DFT results

Q: What does ωB97X-D3(BJ) give for gaseous SiCl2I⁻ (singlet, anion of: dichloroiodosilyl radical)?
A: The zero-point energy is 0.097 eV.

Q: What does ωB97X-D3(BJ) give for gaseous GeCl2Br2⁺ (doublet, cation of: dibromodichlorogermane)?
A: The zero-point energy is 0.135 eV, the lowest harmonic wavenumber is 83 cm-1 and the highest harmonic wavenumber is 539 cm-1.

Task: estimate the ωB97X-D3(BJ) result for gaseous RuF3⁻ (quintet, anion of: ruthenium trifluoride).
Answer: zero-point energy 0.102 eV

Task: estimate the ωB97X-D3(BJ) result for gaseous WH2F2⁻ (quartet, anion of: difluorodihydridotungsten) (remark: a ground state's spin is unsure).
Answer: zero-point energy 0.404 eV, lowest harmonic wavenumber 106 cm-1 and highest harmonic wavenumber 1806 cm-1

Task: estimate the ωB97X-D3(BJ) result for gaseous PBr3⁻ (doublet, anion of: phosphorus tribromide).
Answer: zero-point energy 0.064 eV

Q: What does ωB97X-D3(BJ) give for gaseous ClF3⁺ (doublet, cation of: chlorine trifluoride)?
A: The zero-point energy is 0.211 eV.

Q: What does ωB97X-D3(BJ) give for gaseous IrCp(CO)(N2)⁻ (doublet, in loosely held pieces, anion of: carbonyl(cyclopentadienyl)(dinitrogen)iridium)?
A: The zero-point energy is 2.639 eV.

Task: estimate the ωB97X-D3(BJ) result for gaseous Ru(EtCp)Et(CO) (name: carbonyl(ethyl)(ethylcyclopentadienyl)ruthenium).
Answer: zero-point energy 5.872 eV

Task: estimate the ωB97X-D3(BJ) result for gaseous PhOMe⁻ (doublet, in loosely held pieces, anion of: anisole) (remark: the ion is at best metastable).
Answer: zero-point energy 3.347 eV

Q: What does ωB97X-D3(BJ) give for gaseous Ru(O2CH)⁺ (triplet, cation of: (formato)ruthenium)?
A: The zero-point energy is 0.653 eV, the lowest harmonic wavenumber is 349 cm-1 and the highest harmonic wavenumber is 3186 cm-1.

Task: estimate the ωB97X-D3(BJ) result for gaseous GaMe(OAc)⁺ (singlet, cation of: (acetato)(methyl)gallium).
Answer: zero-point energy 2.407 eV

Task: estimate the ωB97X-D3(BJ) result for gaseous RhH⁺ (doublet, cation of: rhodium monohydride).
Answer: zero-point energy 0.145 eV and harmonic wavenumber 2340 cm-1